First-principles data

HSE06 predicts that Al3NP2 in P3m1 (at 20 GPa) has a theoretical bandgap energy of 0.7 eV.

HISS gives Na$_2$Ga$_2$SSe$_3$ in C2 (remark: without LO-TO splitting) a maximum zone-center phonon frequency (no LO-TO splitting) of 371 cm^-1.

r²SCAN predicts that AlB$_2$N$_3$ in Imm2 (at 2 gigapascals) has a lowest ω$_{opt}$(Γ) (< 0 if imaginary) of 367.7 cm^-1, an isotropic average of the lattice thermal conductivity tensor at 300 K of 153.1 W/(m·K) and an average lattice thermal conductivity of the isotopically pure crystal at 300 K of 163.1 W/(m·K).

vdW-DF3-opt2 gives HfNbO4 in I-4m2 (remark: without LO-TO splitting) a maximum zone-center phonon frequency (no LO-TO splitting) of 609 cm^-1.

PBEsol predicts that PdCuSi$_2$ in P4/mmm (remark: without LO-TO splitting) has a maximum zone-center phonon frequency (no LO-TO splitting) of 251 cm^-1.

PBEsol gives GaAsS4 in I-4 (remark: without LO-TO splitting) a maximum zone-center phonon frequency (no LO-TO splitting) of 400 cm^-1.

LDA gives GeS$_2$ in P6$_3$mc a theoretical direct gap E$_g$,dir of 0.650 eV.

r²SCAN gives B$_4$P$_3$Sb in P3m1 (-0.5% uniaxial strain parallel to [1$\bar{1}$00]) (remark: doubtful: the gap is so narrow that the bands may be crossed or inverted) a theoretical bandgap energy of 0.1 eV.